Simulation summary

Formula & Symmetry & Case & Method & Remark & Result \\
\hline
carborundum (SiC) & - & diffusion of interstitial Hf, 3C, q=+4 & CCSD(T) embedded in RPA+ & r2SCAN's value in the smaller cell, where this and the later corrections are taken, differs from the larger cell's by 0.23 eV; HSE06's own value at that k-point differs by 0.38 eV from that with the cell's usual sampling, so the defect's levels disperse or its state differs; this method missed its lab check & energy barrier for migration in three dimensions 2.40 eV \\
BaZrWO6 & P-31c & Ba migration by the interstitial mechanism, charge: 2, path: the easiest & HSE06 on a learned potential's paths & - & migration energy 0.90 eV \\
germanium (Ge) & - & diffusion of interstitial Ag, diamond-cubic, q=+1 & RPA+ on HSE06's orbitals & The program warned of gap_may_close & energy barrier for migration in three dimensions 0.29 eV \\
cubic red copper oxide (Cu$_{2}$O) & No. 224 & diffusion of interstitial Cr, cuprite, q=+1, unpaired electrons: 5 & DFT-HSE06 & The search reached its limit of time before it had tried every likely hop, so a lower path is likelier than usual; In HSE06, in the smaller cell, the end of a hop relaxed to below the form that HSE06's barrier counts from, so that barrier may be too low by about 0.2 eV & 3D migration energy barrier E$_{m}$ 0.59 eV \\
Al2O3 & - & Sn migration by the vacancy mechanism, corundum, on Al's site, paired with a vacancy of Al, charge -2 & RPA+ on HSE06's orbitals & 1 of the search's elastic bands or relaxations gave no result, which could hide a lower path; this method missed its lab check & (0 0 1) in-plane migration barrier 2.48 eV \\
zinc monoxide (ZnO) & - & diffusion of interstitial Pt, wurtzite, q=+1, unpaired electrons: 1 & RPA+ on HSE06's orbitals & this method missed its lab check & (0 0 1) in-plane migration barrier 0.58 eV \\
cubic O8 Sr6 Zr1 & No. 225 & Sr vacancy diffusion, ion charge: 2, path: the easiest & r2SCAN on a learned potential's paths & - & migration energy 1.04 eV \\
cubic carbon (C) & No. 227 & diffusion of interstitial Mg, diamond-cubic, q=+2 & DFT-r2SCAN & - & 3D migration energy barrier E$_{m}$ 2.02 eV \\
cubic Ge1 Si1 & No. 216 & diffusion of interstitial Ni, ordered zinc-blende, q=0 & DFT-r2SCAN & - & 3D migration energy barrier E$_{m}$ 0.39 eV \\
cubic zinc monosulfide (ZnS) & No. 216 & $\mathrm{V_{S}}$-mediated $\mathrm{N_{S}}$ diffusion, zinc-blende, q=-1 & DFT-r2SCAN & The lowest form's or the saddle's largest moves, in the smaller cell and then in HSE06, add up to over 0.8 Å, so HSE06's value is less sure & 3D migration energy barrier E$_{m}$ 3.35 eV; highest transition state energy for dopant hopping 3.35 eV \\
tetragonal germanium(IV) oxide (GeO$_{2}$) & No. 136 & diffusion of interstitial Fe, rutile, q=+2 & DFT-r2SCAN & At the highest saddle the closed shell isn't the lowest electronic state; If the spin changes on the way, to 4 unpaired electrons, the barrier in r2SCAN could be as low as 0.62 eV; If the spin changes on the way, to 2 unpaired electrons, the barrier in r2SCAN in the smaller cell could be as low as 1.18 eV & ΔE$_{m}$ ([0 0 1] direction) 2.79 eV; upper bound on the 3D migration barrier 3.02 eV \\
HfZrO4 & - & He migration by the interstitial mechanism, ordered ferroelectric, charge 0 & RPA+ on r2SCAN's orbitals & this method missed its lab check & (0 1 0) in-plane migration barrier 1.42 eV \\